Relaxed structures from a DFT study of H at the Σ3 (111)[1-10] symmetric tilt grain boundary in fcc Al

They can include metastable forms and reference structures, such as a clean host or a free molecule. Learned potentials proposed many of the starting structures, and made any amorphous part.

A periodic cell (143 Al and 1 H atoms), relaxed in r2SCAN with the first 12 atoms held:
144
Lattice="8.4739 4.8924 0 -8.4739 4.8924 0 0 0 27.7267" pbc="T T T"
Al -2.119 1.224 0
Al 0.706 1.223 0
Al -6.356 3.67 0
Al -3.531 3.669 0
Al -0.706 3.669 0
Al 2.118 3.669 0
Al 4.943 3.669 0
Al -4.943 6.116 0
Al -2.118 6.116 0
Al 0.706 6.116 0
Al 3.531 6.116 0
Al -0.706 8.562 0
Al -0.704 0.411 2.325
Al -4.94 2.859 2.324
Al -2.117 2.86 2.324
Al 0.709 2.858 2.324
Al 3.534 2.86 2.324
Al -6.352 5.305 2.326
Al -3.527 5.306 2.324
Al -0.704 5.306 2.326
Al 2.122 5.304 2.324
Al 4.947 5.305 2.325
Al -2.115 7.752 2.324
Al 0.707 7.751 2.324
Al -3.522 2.05 4.627
Al -0.699 2.049 4.628
Al 2.129 2.05 4.626
Al -7.76 4.493 4.626
Al -4.932 4.493 4.628
Al -2.112 4.495 4.625
Al 0.714 4.493 4.626
Al 3.539 4.493 4.626
Al 6.365 4.493 4.628
Al -3.522 6.942 4.623
Al -0.699 6.943 4.627
Al 2.128 6.941 4.627
Al -2.112 1.237 6.937
Al 0.719 1.234 6.93
Al -6.348 3.682 6.936
Al -0.695 3.68 6.936
Al 2.133 3.678 6.946
Al 4.951 3.681 6.936
Al -4.935 6.126 6.934
Al -2.112 6.128 6.936
Al 0.712 6.125 6.93
Al 3.54 6.132 6.936
Al -0.705 8.571 6.947
Al -3.524 3.689 6.952
Al -0.682 0.433 9.232
Al -4.938 2.866 9.248
Al -2.111 2.865 9.249
Al 0.715 2.871 9.241
Al -6.336 5.318 9.241
Al -0.709 5.318 9.243
Al 2.11 5.324 9.234
Al 4.951 5.305 9.249
Al 0.712 7.762 9.241
Al 3.552 2.857 9.269
Al -3.524 5.338 9.282
Al -2.124 7.75 9.268
Al -3.519 2.037 11.541
Al -0.677 2.072 11.543
Al 2.169 2.054 11.543
Al -7.739 4.509 11.54
Al -4.909 4.533 11.547
Al -2.127 4.533 11.548
Al 0.701 4.508 11.541
Al 3.5 4.507 11.518
Al 6.413 4.508 11.518
Al -0.732 6.945 11.543
Al 2.115 6.963 11.543
H 4.961 3.543 12.073
Al -4.918 6.123 13.841
Al -2.112 6.125 13.844
Al -2.105 1.214 13.858
Al 0.716 1.223 13.868
Al -6.346 3.674 13.869
Al -3.516 3.67 13.859
Al -0.687 3.673 13.867
Al 2.144 3.668 13.864
Al 4.959 3.659 13.912
Al 0.729 6.117 13.867
Al 3.548 6.108 13.858
Al -0.702 8.56 13.867
Al -3.516 2.036 16.181
Al -0.692 2.037 16.189
Al 2.137 2.033 16.179
Al -7.758 4.483 16.189
Al -4.928 4.485 16.177
Al -2.104 4.486 16.175
Al 0.728 4.485 16.188
Al 3.546 4.484 16.203
Al 6.373 4.483 16.206
Al -3.515 6.925 16.207
Al -0.694 6.926 16.179
Al 2.133 6.931 16.188
Al -0.691 0.408 18.492
Al -4.93 2.855 18.487
Al -2.108 2.855 18.487
Al 0.719 2.855 18.487
Al 3.54 2.851 18.495
Al -6.342 5.3 18.486
Al -3.519 5.295 18.492
Al -0.695 5.3 18.484
Al 2.128 5.301 18.494
Al 4.956 5.301 18.492
Al -2.104 7.742 18.494
Al 0.718 7.745 18.488
Al -2.108 1.224 20.798
Al 0.719 1.223 20.798
Al -6.347 3.671 20.795
Al -3.522 3.669 20.799
Al -0.697 3.671 20.796
Al 2.127 3.671 20.799
Al 4.952 3.669 20.794
Al -4.934 6.114 20.798
Al -2.11 6.114 20.797
Al 0.713 6.116 20.798
Al 3.539 6.116 20.8
Al -0.696 8.562 20.798
Al -3.526 2.039 23.106
Al -0.7 2.038 23.105
Al 2.125 2.039 23.106
Al -7.761 4.484 23.105
Al -4.937 4.485 23.105
Al -2.114 4.484 23.105
Al 0.712 4.484 23.105
Al 3.536 4.483 23.105
Al 6.361 4.484 23.104
Al -3.526 6.931 23.104
Al -0.701 6.931 23.107
Al 2.124 6.931 23.105
Al -0.704 0.406 25.405
Al -4.941 2.853 25.404
Al -2.117 2.852 25.406
Al 0.708 2.853 25.405
Al 3.534 2.852 25.406
Al -6.354 5.298 25.406
Al -3.528 5.301 25.406
Al -0.703 5.298 25.406
Al 2.12 5.3 25.405
Al 4.945 5.3 25.408
Al -2.116 7.744 25.406
Al 0.708 7.745 25.406

A periodic cell (144 Al and 1 H atoms), relaxed in r2SCAN with the first 12 atoms held:
145
Lattice="8.4739 4.8924 0 -8.4739 4.8924 0 0 0 27.7267" pbc="T T T"
Al -2.119 1.224 0
Al 0.706 1.223 0
Al -6.356 3.67 0
Al -3.531 3.669 0
Al -0.706 3.669 0
Al 2.118 3.669 0
Al 4.943 3.669 0
Al -4.943 6.116 0
Al -2.118 6.116 0
Al 0.706 6.116 0
Al 3.531 6.116 0
Al -0.706 8.562 0
Al -0.703 0.409 2.322
Al -4.94 2.855 2.323
Al -2.116 2.855 2.323
Al 0.709 2.855 2.323
Al 3.534 2.856 2.322
Al -6.353 5.302 2.322
Al -3.528 5.301 2.322
Al -0.703 5.302 2.322
Al 2.122 5.302 2.321
Al 4.946 5.302 2.323
Al -2.116 7.748 2.322
Al 0.709 7.748 2.323
Al -3.523 2.043 4.623
Al -0.697 2.043 4.622
Al 2.128 2.044 4.623
Al -7.758 4.489 4.622
Al -4.934 4.489 4.622
Al -2.11 4.49 4.622
Al 0.717 4.49 4.621
Al 3.539 4.491 4.621
Al 6.364 4.49 4.622
Al -3.522 6.936 4.622
Al -0.696 6.936 4.623
Al 2.128 6.935 4.621
Al -2.109 1.227 6.931
Al 0.716 1.228 6.932
Al -6.345 3.674 6.928
Al -3.522 3.675 6.931
Al -0.694 3.675 6.926
Al 2.128 3.675 6.931
Al 4.953 3.675 6.928
Al -4.933 6.121 6.931
Al -2.109 6.121 6.932
Al 0.717 6.12 6.931
Al 3.54 6.12 6.931
Al -0.696 8.567 6.931
Al -0.696 0.412 9.239
Al -4.933 2.858 9.238
Al -2.104 2.861 9.235
Al 0.717 2.858 9.238
Al 3.54 2.859 9.238
Al -6.346 5.3 9.236
Al -3.521 5.305 9.239
Al -0.697 5.306 9.238
Al 2.128 5.305 9.243
Al 4.952 5.306 9.238
Al -2.113 7.753 9.236
Al 0.716 7.751 9.238
Al -0.684 2.049 11.541
Al 2.135 2.027 11.528
Al -3.496 2.058 11.527
Al -7.754 4.488 11.541
Al -4.925 4.487 11.54
Al -2.098 4.498 11.541
Al 0.722 4.493 11.547
Al 3.548 4.491 11.546
Al 6.367 4.498 11.54
Al -3.521 6.94 11.541
Al -0.707 6.949 11.528
Al 2.133 6.942 11.546
Al 2.136 3.597 13.836
Al 0.653 6.166 13.837
Al 3.625 6.169 13.837
Al -2.076 1.243 13.869
Al 0.722 1.21 13.87
Al -6.336 3.664 13.874
Al -3.492 3.695 13.869
Al -0.672 3.688 13.874
Al 4.949 3.688 13.874
Al -4.921 6.103 13.869
Al -2.12 6.135 13.87
Al -0.706 8.586 13.869
H 2.144 5.314 14.433
Al -3.518 2.045 16.19
Al -0.694 2.046 16.198
Al 2.136 2.053 16.191
Al -7.751 4.5 16.199
Al -4.925 4.499 16.199
Al -2.106 4.491 16.198
Al 0.707 4.485 16.212
Al 3.567 4.483 16.214
Al 6.378 4.493 16.199
Al -3.509 6.938 16.199
Al -0.684 6.938 16.191
Al 2.135 6.962 16.214
Al -0.693 0.414 18.498
Al -4.929 2.863 18.498
Al -2.109 2.859 18.497
Al 0.719 2.859 18.498
Al 3.545 2.86 18.498
Al -6.342 5.311 18.498
Al -3.518 5.308 18.498
Al -0.695 5.308 18.498
Al 2.131 5.307 18.502
Al 4.958 5.308 18.498
Al -2.102 7.752 18.498
Al 0.719 7.755 18.498
Al -2.108 1.229 20.805
Al 0.717 1.228 20.805
Al -6.345 3.675 20.801
Al -3.52 3.676 20.805
Al -0.696 3.675 20.802
Al 2.128 3.674 20.804
Al 4.953 3.675 20.801
Al -4.933 6.121 20.806
Al -2.109 6.122 20.805
Al 0.716 6.121 20.804
Al 3.541 6.121 20.804
Al -0.696 8.568 20.806
Al -3.523 2.043 23.11
Al -0.7 2.042 23.11
Al 2.125 2.041 23.11
Al -7.761 4.488 23.109
Al -4.937 4.489 23.11
Al -2.112 4.488 23.11
Al 0.712 4.488 23.108
Al 3.537 4.489 23.107
Al 6.362 4.487 23.11
Al -3.525 6.935 23.109
Al -0.701 6.935 23.11
Al 2.125 6.934 23.107
Al -0.704 0.408 25.407
Al -4.942 2.855 25.407
Al -2.116 2.855 25.408
Al 0.709 2.855 25.408
Al 3.533 2.855 25.408
Al -6.353 5.301 25.408
Al -3.529 5.301 25.407
Al -0.703 5.301 25.408
Al 2.12 5.301 25.407
Al 4.945 5.301 25.408
Al -2.117 7.748 25.408
Al 0.708 7.748 25.408

A slab (144 Al and 1 H atoms), relaxed in r2SCAN with the first 12 atoms held:
145
Lattice="8.4739 4.8924 0 -8.4739 4.8924 0 0 0 38.86" pbc="T T F"
Al -2.118 1.223 20.611
Al 0.707 1.223 20.611
Al -6.355 3.669 20.611
Al -3.53 3.669 20.611
Al -0.706 3.669 20.611
Al 2.119 3.669 20.611
Al 4.944 3.669 20.611
Al -4.943 6.115 20.611
Al -2.118 6.115 20.611
Al 0.707 6.115 20.611
Al 3.531 6.115 20.611
Al -0.706 8.561 20.611
H 2.123 3.671 4.749
Al 2.122 3.67 6.36
Al -2.115 1.224 6.703
Al 0.697 1.214 6.717
Al -6.35 3.672 6.702
Al -3.526 3.671 6.695
Al -0.718 3.665 6.717
Al 4.965 3.664 6.717
Al -4.924 6.107 6.717
Al -2.113 6.117 6.702
Al 0.709 6.135 6.717
Al 3.538 6.135 6.717
Al -0.702 8.563 6.695
Al -3.53 2.038 9.034
Al -0.705 2.038 9.043
Al 2.122 2.065 9.004
Al -7.764 4.492 9.033
Al -4.938 4.491 9.033
Al -2.11 4.484 9.033
Al 0.731 4.473 9.004
Al 3.515 4.474 9.002
Al 6.356 4.484 9.034
Al -3.522 6.931 9.042
Al -0.697 6.931 9.033
Al 2.124 6.937 9.042
Al -4.942 2.855 11.342
Al -2.12 2.853 11.342
Al 0.708 2.854 11.347
Al 3.531 2.855 11.347
Al -6.354 5.31 11.327
Al -3.529 5.298 11.342
Al -0.696 5.295 11.327
Al 2.12 5.299 11.347
Al 4.937 5.296 11.329
Al 7.767 5.298 11.342
Al -2.116 7.746 11.342
Al 0.706 7.747 11.342
Al -2.118 1.222 13.666
Al 0.709 1.223 13.659
Al -6.353 3.673 13.664
Al -3.529 3.67 13.667
Al -0.704 3.67 13.658
Al 2.121 3.67 13.668
Al 4.947 3.67 13.659
Al -4.941 6.115 13.659
Al -2.114 6.115 13.664
Al 0.708 6.117 13.659
Al 3.534 6.117 13.659
Al -0.703 8.562 13.667
Al -3.524 2.041 15.983
Al -0.699 2.042 15.979
Al 2.124 2.039 15.979
Al -7.763 4.487 15.983
Al -4.938 4.487 15.983
Al -2.113 4.487 15.983
Al 0.71 4.488 15.979
Al 3.539 4.488 15.98
Al 6.361 4.488 15.983
Al -3.526 6.934 15.979
Al -0.701 6.933 15.983
Al 2.124 6.932 15.979
Al -2.121 2.852 18.286
Al 0.704 2.852 18.287
Al 3.529 2.852 18.287
Al -6.358 5.297 18.289
Al -3.532 5.298 18.286
Al -0.709 5.299 18.289
Al 2.117 5.299 18.287
Al 4.942 5.299 18.289
Al 7.766 5.298 18.286
Al -2.12 7.745 18.285
Al 0.704 7.745 18.286
Al 3.529 7.745 18.285
Al -0.702 0.409 22.939
Al -4.938 2.856 22.941
Al -2.114 2.856 22.939
Al 0.711 2.856 22.937
Al 3.537 2.856 22.938
Al -6.351 5.302 22.939
Al -3.526 5.302 22.94
Al -0.702 5.302 22.939
Al 2.124 5.303 22.938
Al 4.949 5.303 22.939
Al -2.113 7.748 22.941
Al 0.711 7.749 22.94
Al -3.529 2.039 25.247
Al -0.704 2.039 25.246
Al 2.121 2.039 25.246
Al -7.766 4.486 25.248
Al -4.941 4.485 25.248
Al -2.116 4.484 25.248
Al 0.708 4.486 25.246
Al 3.534 4.486 25.246
Al 6.357 4.485 25.247
Al -3.529 6.932 25.247
Al -0.704 6.931 25.248
Al 2.121 6.931 25.247
Al -2.115 1.224 27.57
Al 0.709 1.224 27.571
Al -6.353 3.67 27.57
Al -3.528 3.67 27.57
Al -0.704 3.67 27.571
Al 2.121 3.67 27.571
Al 4.946 3.67 27.571
Al -4.94 6.116 27.571
Al -2.116 6.116 27.57
Al 0.709 6.117 27.571
Al 3.534 6.117 27.571
Al -0.703 8.563 27.57
Al -0.701 0.41 29.881
Al -4.937 2.856 29.882
Al -2.113 2.856 29.881
Al 0.711 2.856 29.881
Al 3.537 2.856 29.881
Al -6.35 5.302 29.882
Al -3.526 5.302 29.882
Al -0.701 5.303 29.882
Al 2.124 5.303 29.881
Al 4.949 5.303 29.881
Al -2.113 7.749 29.882
Al 0.711 7.749 29.882
Al -3.524 2.042 32.219
Al -0.7 2.041 32.217
Al 2.126 2.041 32.216
Al -7.761 4.488 32.218
Al -4.936 4.488 32.219
Al -2.112 4.487 32.218
Al 0.713 4.488 32.216
Al 3.538 4.488 32.215
Al 6.363 4.488 32.219
Al -3.524 6.934 32.218
Al -0.699 6.934 32.219
Al 2.125 6.935 32.218

A slab (144 Al and 1 H atoms), relaxed in r2SCAN with the first 12 atoms held:
145
Lattice="8.4739 4.8924 0 -8.4739 4.8924 0 0 0 38.86" pbc="T T F"
Al -2.118 1.223 20.611
Al 0.707 1.223 20.611
Al -6.355 3.669 20.611
Al -3.53 3.669 20.611
Al -0.706 3.669 20.611
Al 2.119 3.669 20.611
Al 4.944 3.669 20.611
Al -4.943 6.115 20.611
Al -2.118 6.115 20.611
Al 0.707 6.115 20.611
Al 3.531 6.115 20.611
Al -0.706 8.561 20.611
H -6.347 5.3 5.857
Al -2.133 1.237 6.694
Al 0.647 1.266 6.703
Al -3.531 3.676 6.696
Al -0.719 3.684 6.694
Al 2.125 3.664 6.695
Al 4.97 3.684 6.694
Al -2.092 6.13 6.695
Al 0.712 6.095 6.694
Al 3.538 6.095 6.693
Al -4.87 6.156 6.704
Al 2.127 8.488 6.703
Al -0.692 8.569 6.696
Al -3.536 2.042 9.03
Al 2.125 2.033 9.003
Al -0.718 2.051 9.044
Al -7.754 4.492 9
Al -4.943 4.492 9.002
Al -2.118 4.497 9.031
Al 0.708 4.477 9.03
Al 3.542 4.477 9.031
Al 6.369 4.497 9.03
Al -3.506 6.944 9.044
Al -0.688 6.935 9.03
Al 2.124 6.912 9.044
Al -0.703 0.406 11.342
Al -4.942 2.857 11.341
Al -2.123 2.857 11.344
Al 0.71 2.853 11.341
Al 3.531 2.852 11.342
Al -6.353 5.301 11.322
Al -3.531 5.3 11.342
Al -0.704 5.3 11.345
Al 2.12 5.293 11.344
Al 4.945 5.3 11.345
Al -2.111 7.75 11.345
Al 0.707 7.749 11.343
Al -2.114 1.223 13.663
Al 0.711 1.222 13.664
Al -6.353 3.673 13.664
Al -3.528 3.671 13.668
Al -0.702 3.669 13.664
Al 2.122 3.67 13.668
Al 4.945 3.67 13.664
Al -4.942 6.115 13.665
Al -2.116 6.115 13.663
Al 0.709 6.118 13.663
Al 3.534 6.118 13.664
Al -0.703 8.563 13.667
Al -3.526 2.041 15.982
Al -0.699 2.04 15.982
Al 2.123 2.04 15.984
Al -7.762 4.487 15.983
Al -4.939 4.487 15.984
Al -2.113 4.487 15.982
Al 0.711 4.487 15.982
Al 3.536 4.487 15.982
Al 6.36 4.487 15.982
Al -3.527 6.932 15.983
Al -0.701 6.933 15.982
Al 2.124 6.935 15.982
Al -2.12 2.851 18.287
Al 0.704 2.852 18.287
Al 3.529 2.852 18.287
Al -6.357 5.298 18.286
Al -3.533 5.298 18.287
Al -0.708 5.298 18.287
Al 2.116 5.299 18.287
Al 4.941 5.298 18.287
Al 7.765 5.298 18.287
Al -2.122 7.744 18.288
Al 0.704 7.744 18.287
Al 3.529 7.744 18.287
Al -0.701 0.41 22.939
Al -4.939 2.855 22.939
Al -2.114 2.855 22.939
Al 0.71 2.856 22.939
Al 3.536 2.856 22.939
Al -6.351 5.302 22.939
Al -3.526 5.302 22.939
Al -0.702 5.302 22.94
Al 2.123 5.302 22.939
Al 4.948 5.302 22.94
Al -2.114 7.748 22.939
Al 0.711 7.748 22.939
Al -3.529 2.039 25.247
Al -0.704 2.038 25.247
Al 2.12 2.039 25.246
Al -7.766 4.485 25.246
Al -4.941 4.485 25.246
Al -2.117 4.485 25.247
Al 0.708 4.485 25.247
Al 3.533 4.485 25.247
Al 6.358 4.485 25.246
Al -3.528 6.931 25.246
Al -0.704 6.932 25.246
Al 2.121 6.931 25.247
Al -2.115 1.224 27.57
Al 0.709 1.223 27.57
Al -6.353 3.67 27.57
Al -3.528 3.67 27.57
Al -0.703 3.67 27.57
Al 2.122 3.67 27.57
Al 4.946 3.67 27.57
Al -4.94 6.116 27.57
Al -2.116 6.117 27.57
Al 0.709 6.117 27.57
Al 3.533 6.116 27.57
Al -0.703 8.563 27.57
Al -0.7 0.41 29.88
Al -4.938 2.857 29.881
Al -2.113 2.856 29.879
Al 0.712 2.856 29.88
Al 3.536 2.856 29.88
Al -6.35 5.303 29.881
Al -3.526 5.302 29.88
Al -0.701 5.302 29.879
Al 2.124 5.303 29.88
Al 4.949 5.303 29.879
Al -2.113 7.749 29.88
Al 0.712 7.749 29.88
Al -3.524 2.042 32.215
Al -0.699 2.042 32.215
Al 2.126 2.042 32.217
Al -7.76 4.488 32.216
Al -4.936 4.489 32.217
Al -2.111 4.489 32.215
Al 0.713 4.488 32.215
Al 3.538 4.488 32.215
Al 6.363 4.488 32.215
Al -3.523 6.935 32.215
Al -0.699 6.934 32.215
Al 2.126 6.935 32.216

A slab (144 Al and 1 H atoms), relaxed in r2SCAN with the first 12 atoms held:
145
Lattice="8.4739 4.8924 0 -8.4739 4.8924 0 0 0 38.86" pbc="T T F"
Al -2.118 1.223 20.611
Al 0.707 1.223 20.611
Al -6.355 3.669 20.611
Al -3.53 3.669 20.611
Al -0.706 3.669 20.611
Al 2.119 3.669 20.611
Al 4.944 3.669 20.611
Al -4.943 6.115 20.611
Al -2.118 6.115 20.611
Al 0.707 6.115 20.611
Al 3.531 6.115 20.611
Al -0.706 8.561 20.611
H -0.694 0.407 5.857
Al -2.171 1.262 6.702
Al 0.784 1.26 6.707
Al -6.349 3.673 6.696
Al -3.537 3.682 6.692
Al -0.693 3.66 6.696
Al 2.152 3.68 6.695
Al 4.965 3.673 6.696
Al -4.91 6.127 6.694
Al -2.105 6.092 6.695
Al 0.719 6.093 6.693
Al 3.523 6.126 6.693
Al -0.691 8.487 6.706
Al -3.538 2.049 9.042
Al -0.694 2.031 9.003
Al 2.148 2.05 9.045
Al -7.762 4.489 9.005
Al -4.937 4.495 9.031
Al -2.111 4.474 9.03
Al 0.724 4.475 9.031
Al 3.55 4.494 9.03
Al 6.375 4.49 9.001
Al -3.508 6.932 9.03
Al -0.695 6.91 9.045
Al 2.118 6.932 9.03
Al -0.699 0.406 11.323
Al -4.943 2.855 11.343
Al -2.11 2.85 11.341
Al 0.711 2.85 11.342
Al 3.543 2.855 11.346
Al -6.351 5.298 11.343
Al -3.524 5.298 11.345
Al -0.7 5.291 11.344
Al 2.125 5.298 11.345
Al 4.951 5.297 11.342
Al -2.113 7.747 11.343
Al 0.713 7.747 11.342
Al -2.11 1.221 13.664
Al 0.711 1.221 13.665
Al -6.348 3.67 13.668
Al -3.523 3.668 13.664
Al -0.698 3.668 13.668
Al 2.124 3.669 13.663
Al 4.95 3.669 13.668
Al -4.937 6.114 13.664
Al -2.112 6.116 13.663
Al 0.713 6.116 13.664
Al 3.539 6.114 13.663
Al -0.7 8.563 13.664
Al -3.521 2.039 15.982
Al -0.699 2.039 15.984
Al 2.125 2.039 15.982
Al -7.761 4.486 15.984
Al -4.935 4.486 15.982
Al -2.111 4.486 15.982
Al 0.714 4.486 15.982
Al 3.538 4.486 15.982
Al 6.364 4.486 15.983
Al -3.523 6.932 15.982
Al -0.698 6.934 15.982
Al 2.126 6.932 15.982
Al -2.119 2.852 18.287
Al 0.705 2.851 18.287
Al 3.529 2.851 18.288
Al -6.357 5.298 18.287
Al -3.532 5.298 18.287
Al -0.707 5.298 18.287
Al 2.118 5.297 18.287
Al 4.942 5.298 18.287
Al 7.767 5.298 18.287
Al -2.119 7.744 18.287
Al 0.706 7.744 18.287
Al 3.531 7.743 18.287
Al -0.701 0.409 22.939
Al -4.938 2.855 22.939
Al -2.114 2.855 22.939
Al 0.711 2.855 22.939
Al 3.536 2.856 22.939
Al -6.351 5.302 22.939
Al -3.526 5.302 22.94
Al -0.702 5.302 22.939
Al 2.123 5.302 22.94
Al 4.948 5.302 22.939
Al -2.113 7.748 22.939
Al 0.711 7.748 22.939
Al -3.528 2.038 25.247
Al -0.704 2.039 25.246
Al 2.121 2.039 25.246
Al -7.765 4.484 25.246
Al -4.941 4.485 25.247
Al -2.116 4.485 25.247
Al 0.708 4.484 25.247
Al 3.534 4.484 25.246
Al 6.358 4.485 25.246
Al -3.528 6.931 25.246
Al -0.704 6.931 25.247
Al 2.121 6.931 25.247
Al -2.115 1.223 27.57
Al 0.709 1.223 27.57
Al -6.353 3.67 27.57
Al -3.528 3.669 27.57
Al -0.703 3.669 27.57
Al 2.122 3.669 27.57
Al 4.947 3.67 27.57
Al -4.94 6.116 27.57
Al -2.115 6.116 27.57
Al 0.709 6.116 27.57
Al 3.534 6.116 27.57
Al -0.703 8.562 27.57
Al -0.7 0.41 29.881
Al -4.937 2.855 29.879
Al -2.112 2.855 29.88
Al 0.712 2.856 29.88
Al 3.537 2.856 29.88
Al -6.35 5.302 29.88
Al -3.525 5.302 29.879
Al -0.7 5.302 29.88
Al 2.125 5.302 29.879
Al 4.95 5.302 29.88
Al -2.112 7.749 29.88
Al 0.712 7.748 29.881
Al -3.523 2.041 32.215
Al -0.698 2.041 32.217
Al 2.127 2.041 32.215
Al -7.76 4.488 32.217
Al -4.935 4.488 32.215
Al -2.111 4.487 32.215
Al 0.714 4.487 32.215
Al 3.539 4.488 32.215
Al 6.364 4.488 32.216
Al -3.523 6.934 32.215
Al -0.698 6.934 32.216
Al 2.126 6.934 32.215
